{"formula": "the first transition state in the aqueous cleavage of the In-O bond of In(OH)2(H2O)-OSn(OH)3 (a cluster model of an oxide of In, Ga, Zn or Sn, such as IGZO or ITO) by H3PO4", "case": "3 further explicit waters, etchant at 1 mol/L, a path on which the metal first binds the new group; at this point: In-O forms", "xc": "B3LYP-D4/C-PCM", "∠(forming bond, bond to LG) [degrees]": 76}